Calculated properties

1. La3NiIr2Zn3 [P-62m]: DFT (r2SCAN) absolute value of the nuclear quadrupole coupling constant of nickel 4.30 MHz, frequency of the uppermost Ni NQR line 2.15 MHz, EFG Vzz (Zn) 2.55 ×10²¹ V/m², asymmetry parameter of the electric field gradient at Zn 0.12, absolute value of the nuclear quadrupole coupling constant of zinc 7.53 MHz, frequency of the uppermost Zn NQR line 2.25 MHz
2. CuGa5S8 [P-42m]: DFT (r2SCAN) basal-plane hole effective mass 1.3 m₀